[HSE06] delta-SrSiO₃ (remark: doubtful: it includes the strain energy of another functional's geometry): formation energy = -3.2 eV per atom [experimental value: SrSiO3 (C2/c): formation enthalpy -1633.9 kJ/mol, or -3.3868 eV/atom (298 K)]